DFT results

Within RPBE//rev-vdW-DF2, MoCl5* + Si* → MoCl4* + SiCl* on Mo(321) (5.4 Si/nm² precoverage) (surface cell area 1.11 nm²) (remark: an adsorbed state may be short-lived; it may split as it lands; a lower minimum lies just before the saddle; the top lies below the separated reactants or products) is found to have an activation barrier from the separately adsorbed reactants of -0.03 eV.
Within r2SCAN+rVV10//rev-vdW-DF2, the reaction Mo(N(CH3)2)* + H* → Mo* + HN(CH3)2* on Mo/Si-terminated tetragonal MoSi2(110) (remark: the same calculation in rev-vdW-DF2 missed its lab check; the saddle is only one stage's, and another may be higher; DFT didn't follow the whole path) is found to have an activation barrier from the separately adsorbed reactants of 0.82 eV.
the reaction Al(CH3)3I* + Cu* → Al(CH3)2I* + Cu(CH3)* on Al/Cu-terminated η2-CuAl(001) (axes b < c < a) was studied in r2SCAN+rVV10//rev-vdW-DF2 (remark: the same calculation in rev-vdW-DF2 missed its lab check; the barrier may be too low, as DFT didn't follow the whole path), where its activation barrier from the separately adsorbed reactants equals 0.29 eV.
Within rev-vdW-DF2, the reaction Ir(CH2CHCHCH2)(Cp)* + O* → Ir(CH2CHCHCH2)* + cyclo[CH(O)CHCHCHCH]* on Ir(211) precovered with 7.7 O per nm² (surface cell area 1.82 nm²) (remark: this method missed its lab check on clean surfaces' barriers; the path's real top is probably higher; only an estimate, as no saddle converged) is found to have an activation barrier from the separately adsorbed reactants of 3.02 eV.
Within r2SCAN+rVV10//rev-vdW-DF2, the reaction TiF4* + SiH3* → TiF3* + SiH3F* on Si/Ti-terminated Ti5Si3(0001) (remark: the same calculation in rev-vdW-DF2 missed its lab check; run without spin, with rev-vdW-DF2's change with spin added; the program warned about an electronic state; only an estimate, as no saddle converged) is found to have an activation barrier from the separately adsorbed reactants of 0.86 eV.
the reaction Ni(Me-amd)2* + H* → Ni(Me-amd)* + HMe-amd* on Al-terminated Ni2Al3(10-11) (HMe-amd: N,N'-dimethylacetamidine, Me-amd: N,N'-dimethylacetamidinate) was studied in optB88-vdW//rev-vdW-DF2 (remark: the same calculation in rev-vdW-DF2 missed its lab check; the saddle is only one stage's, and another may be higher; a lower path, on which other bonds change too, may exist; the barrier may be far too high, as the path may not begin at the reactant's lowest pose; DFT didn't follow the whole path), where its activation barrier from the separately adsorbed reactants equals 1.54 eV.
the step from cyclo[CCHCHCHCHCH]* and O* (initial state) to cyclo[CCCHCHCHCH]* and OH* (final state) on the Rh(100) facet was studied in rev-vdW-DF2 (remark: this method missed its lab check), where its activation barrier from the separately adsorbed reactants equals 0.92 eV.
*Al(CH3)2Cl2 + *RuCl(CO)3 → *Ru(CH3)Cl(CO)3 + *Al(CH3)Cl2 on the mixed Al/Ru-terminated RuAl(110) surface was studied in optB88-vdW//rev-vdW-DF2 (remark: the same calculation in rev-vdW-DF2 missed its lab check; a bond is so stretched that an adsorbate may be little more than its pieces; the barrier may be far too high, as the path may not begin at the reactant's lowest pose; the path may not begin at the reactant's pose), where its activation barrier from the separately adsorbed reactants equals 2.04 eV.